Simulation summary

With r²SCAN, we obtain for orthorhombic BaSi<sub>2</sub>O<sub>2</sub>N<sub>2</sub> [Cmc2<sub>1</sub>] an electron mass (along c) of 0.45 m_e, an electron mass (along b) of 0.45 m_e and an electron mass (along a) of 28 m_e.